Calculated properties

NbWCo10 (P312), at 3 GPa by optPBE-vdW => cell volume per atom 11.5 Å3/atom
Pb2Ti4O9F2 (No. 12), (010)-plane biaxial strain: -2% by GLLB-SC => calculated lowest direct bandgap 4.391 eV